DFT results

According to WC, MgLaAuGa (F-43m, #216) (remark: doubtful) has an electronic DOS in a window of about ±0.2 eV centered on the Fermi energy of 0.477 states/eV per atom.
At the r²SCAN level, Y2ZrN3 (C2/m) shows an electronic DOS in a window of about ±0.4 eV centered on the Fermi energy of 0.183 states/eV per atom.
At the SevenNet-0 (machine-learned potential) level, Ni3Au2Bi (P-6m2) shows a cell volume per atom of 16.8 A^3/atom.
At the PBEsol level, chalcopyrite CuAlS2 (I-42d, #122) (+1% uniaxial strain parallel to [001]) shows an E_strain of 0.357 meV per atom and a longitudinal stress in uniaxial tension (+) or compression (−) of 0.641 GPa.
According to HSE06, KTl2AlF6 (Fm-3m, #225) (remark: without LO-TO splitting) has a highest-frequency Γ mode without LO–TO splitting of 560 1/cm.
According to r²SCAN, Lu2InBiO6 (R3, #146) has a lowest zone-center optical phonon frequency (negative if imaginary) of 97.24 1/cm, an average ε∞ of 4.796, a long-wavelength refractive index n∞ averaged over polarisation directions of 2.190 and a birefringence n∥ − n⊥ relative to the optic axis of -0.046.
At the LDA level, AlGa2P2Sb (Cm, #8) shows a bulk elastic modulus of 76 GPa.
At the PBEsol level, Hf2VC (P63/mmc, #194) shows an electronic DOS in a window of about ±0.2 eV centered on the Fermi energy of 0.999 states/eV per atom, a spin polarisation of the electronic states near the Fermi level of 33.79 %, a Hill-averaged shear modulus GH of 52.39 GPa, an E_VRH of 140.2 GPa, a C11 of 243.1 GPa and a C12 of 129.2 GPa.
At the PBEsol level, IrPS (P213, #198) (uniaxial strain ∥ [001]: +3.6%, transverse dimensions constant) shows a calculated band gap of 1.66 eV.
At the r²SCAN level, La3Y3Zn3AlIn2 (Imm2, #44) shows a lowest zone-center optical phonon frequency (negative if imaginary) of 38.32 1/cm.
According to PBEsol, Cd3Zn2S4Se (R3m, #160) (-1.5% uniaxial strain parallel to [11-20]) has an E_strain of 0.968 meV per atom and a longitudinal stress in uniaxial tension (+) or compression (−) of -0.900 GPa.
According to PET-MAD-S 1.6 (machine-learned potential), Y3LuCo4 (Cm, #8) has a cell volume per atom of 19.7 A^3/atom.
According to HSE06, Hf2CN4 (P-3m1) has a formation energy from the elements of -1.17 eV per atom.
According to r2SCAN+rVV10, TiTe2 (P63/mmc) (remark: without LO-TO splitting) has a highest-frequency Γ mode without LO–TO splitting of 279 1/cm.
At the r²SCAN level, YAP (YAlO3) (biaxial ε∥ = -1.6%, (001) plane) shows a calculated minimum vertical band gap of 6.080 eV.
At the MACE-MPA-0 (machine-learned potential) level, Fe3CoB2 (Fmm2, #42) shows a bulk elastic modulus of 233 GPa.